Mg3Cd5Se2Te6 [Cm], Sb incorporated on the Te sublattice (Sb_Te) (site 6 of 6), substituted fraction x = 1/18 / PBE (remark: doubtful) / net spin moment of the cell 0.399 μB / largest spin moment on one atom 0.071 μB
CdS [P63mc] / PBE / calculated smallest direct gap 1.071 eV [expt.: CdS (sphalerite, F-43m): band gap = 2.4 eV]
TaSnSe4 [P2/m], Bi substituting for Sn, 1 in 4 / rev-vdW-DF2 / substitution energy 0.15 eV
ScTaO4 (scandium tantalum oxide) [P-1], (010) facet, 15.3 Å thick / revTPSS / electron affinity 0.98 eV
Cd2SnO4 (cadmium tin oxide) [Pbam], (010) facet, 5.0 Å thick / PBE / ionization potential 5.65 eV
ZnSn2O5 (zinc tin oxide) [Cmcm] / PBE / calculated smallest direct gap 1.071 eV
In4Se3S [Pm] / optB86b-vdW (remark: doubtful: it includes the strain energy of another functional's geometry) / energy of formation -0.51 eV per atom
SrCa3Pb12 intermetallic [Im-3m] / PET-OMAD-S (machine-learned potential) / energy of formation -0.37 eV per atom
Al3N2P [P3m1], neutral Al vacancy (site 3 of 6), 36-atom cell, from the pure elements / PBE / defect formation energy 4.67 eV
M'-YTaO4 [P2/c], La substituting for Y, 1 in 4 / PET-OMat-S (machine-learned potential) / substitution energy 0.30 eV
Hf2ZrC3 (hafnium zirconium carbide) [Immm], (001) facet, 9.8 Å thick / PBE / work function 3.46 eV
Sb4Se5S [Pmn21], freestanding sheet, 1-layer slab / HSE06@PBE (remark: doubtful) / ionization potential 5.49 eV